| formula | symmetry | system | theory | remark | result | experiment |
|---|---|---|---|---|---|---|
| Y₅SnS₄ | I4/m | - | r2SCAN-L | doubtful: it includes the strain energy of another functional's geometry | energy of formation -1.88 eV per atom | - |
| CuPdBiSe3 | P212121 | (010) surface, 7.9 Å film | r2SCAN | - | surface energy 0.55 J/m² | - |
| USOCl2 | R3m | - | r2SCAN+D3(BJ) | doubtful: the cell and its end members may not have kept one structure | energy of mixing from UO2Cl2 and US2Cl2 in the R-3m structure 17.38 meV/atom | - |
| HfVSi₂O₇ | C2 | - | r2SCAN+D3(BJ)-ATM | - | calculated widest gap near the Fermi level 1.885 eV; calculated gap between filled and empty levels 1.885 eV | - |
| Ti3Pt2Zn | Pmma | - | HSE06 | - | density of states within about 0.4 eV of the Fermi level 0.383 states/eV per atom; spin polarisation near the Fermi level 18.53 % | - |
| PtPd4Bi | C2/m | - | rev-vdW-DF2 | - | density of states within about 0.2 eV of the Fermi level 0.682 states/eV per atom | - |
| ordered RbI₁.₇₅Cl₀.₂₅ | Amm2 | - | LDA | doubtful | hole mass (harmonic mean over directions) 0.790 m_e | - |
| Fr8Pd4SbAs3 | Imm2 | - | PBEsol | - | energy of formation -0.28 eV per atom | - |
| ZnRhF6 | R-3 | (10-10) surface, 5.8 Å film | PBEsol | - | electron affinity 7.85 eV | - |
| AuAg₅Zn₆ | P1̄ | neutral Au on the Ag site (site 3 of 3), cell size N_atoms = 24 | PBEsol | doubtful: the k-mesh, or the interpolation on it, may be too coarse | density of states within about 0.4 eV of the Fermi level 0.236 states/eV per atom | - |
| Y₆AuAg₅ | P2/m | Au-site Hg, on 1 of 4 sublattice sites | SOGGA | doubtful: it includes the strain energy of another functional's geometry | substitution energy 0.44 eV | - |
| (100) Hf₂Mo₃Ge₄ surface | P2₁/c | slab thickness = 12.8 Å | HISS | - | work function 4.55 eV | - |
| Ca₄Ga₂Al | R3̄m | neutral interstitial Ga, cell size N_atoms = 28 | r2SCAN | - | density of states within about 0.4 eV of the Fermi level 0.542 states/eV per atom | - |
| Fe₂Co₅Pt | R3m | - | r2SCAN | - | density of states within about 0.4 eV of the Fermi level 0.800 states/eV per atom; spin polarisation near the Fermi level -66.04 %; largest spin moment on one atom 2.969 μB | - |
| Mn₂Fe₂Ni₃ | I4mm | - | r2SCAN | doubtful: it includes the strain energy of another functional's geometry | energy of formation 0.17 eV per atom | - |
| YGa₃Al₂ | P3̄m1 | - | HSE06 | - | density of states within about 0.2 eV of the Fermi level 0.173 states/eV per atom | - |
| (110) LaSb surface | P4/mmm | slab thickness = 14.6 Å | optB86b-vdW | doubtful | density of states within about 0.2 eV of the Fermi level 0.484 states/eV per atom | - |
| ThPtIn | P6̄2m | - | PET-OMat-S (machine-learned potential) | - | shear modulus (Hill average) 48.94 GPa; Young's modulus (Hill average) 128.2 GPa; elastic constant C11 166.7 GPa; elastic constant C12 60.37 GPa; elastic constant C13 98.23 GPa; elastic constant C33 171.3 GPa | - |
| Ti₄AlGeC₂ | P6̄m2 | Ge-site As, on 1 of 4 sublattice sites | PBEsol | - | substitution energy -0.19 eV | - |
| Au₃GaSn | P2₁/m | - | HSE06 | doubtful: it includes the strain energy of another functional's geometry | energy of formation -0.11 eV per atom | - |
| SrCu₂O₂ | I4₁/amd | Cu-site Fe, on 1 of 12 sublattice sites | HISS | - | calculated widest gap near the Fermi level 2.000 eV; calculated gap between filled and empty levels 2.000 eV; net spin moment of the cell 3 μB; largest spin moment on one atom 2.810 μB | SrCu2O2 (I41/amd): band gap 3.2 eV (p-type) |
| La₂Ni₄GeSb₃ | P4̄m2 | Sb-site As (4-fold site), on 1 of 12 sublattice sites | r2SCAN | - | density of states within about 0.4 eV of the Fermi level 0.518 states/eV per atom | - |
| Sr₂Pt₃GaSi₄ | P4̄m2 | neutral Si vacancy (site 3 of 3), vs. pure elements, 30 atoms/cell | PBEsol | - | defect formation energy 1.66 eV | - |
| HgTlCl | - | (100) surface slab, thickness: approx. 9 Å, indexing: ordered cell, substitution: Br for outermost Cl | PBEsol | - | mean distance to the nearest neighbour 3.044 Å; height between the outermost atoms 6.919 Å; distance from a replaced site to the nearest atom of the rest of the film 2.990 Å | - |
| (111) K₂VBr₆ surface | Fm3̄m | slab thickness = 11.7 Å | HSE06 | doubtful | calculated band gap 1.67 eV | - |
| MoGa₅ | C2/c | - | HSE06 | - | density of states within about 0.4 eV of the Fermi level 0.212 states/eV per atom | - |
| La₂C₂N₄ClF | Pm | - | PET-MAD-S 1.6 (machine-learned potential) | - | shear modulus (Hill average) 32.58 GPa; Young's modulus (Hill average) 85.43 GPa; highest zone-centre vibration of the computed cell 2013 cm⁻¹; Poisson's ratio (Hill average) 0.311; longitudinal speed of sound in a polycrystal 5.158 km/s; transverse speed of sound in a polycrystal 2.700 km/s | - |
| YInGaN₃ | P2₁ | - | HSE06 | - | lattice constant a 6.107 Å; lattice constant b 5.410 Å; lattice constant c 6.116 Å; density 5.973 g/cm³; mean distance to the nearest neighbour 2.038 Å; β of the conventional cell 119.8 ° | - |
| ordered Cd₀.₅Hg₀.₅Te | P3m1 | Hg-site Sb, on 1 of 9 sublattice sites | PBEsol | doubtful | substitution energy 1.50 eV | - |
| Ti₄Nb₃N₇ | C2/m | neutral N vacancy (site 1 of 4), vs. pure elements, 42 atoms/cell | HSE06 | doubtful: it includes the strain energy of another functional's geometry | defect formation energy 2.09 eV | - |
| (100) ZrInTe surface | I4/mmm | slab thickness = 8.0 Å | HSE06 | doubtful | density of states within about 0.2 eV of the Fermi level 0.495 states/eV per atom | - |
| Ba₃MnSb₂O₆ | P3̄m1 | - | r2SCAN | - | volume 17.4 Å³ per atom | - |